First-principles data

La3Ag8Al3 in No. 12 by r2SCAN meta-GGA => Bader partial charge averaged over La sites 1.51 e, Bader partial charge averaged over Ag sites -0.86 e, Bader partial charge averaged over Al sites 0.77 e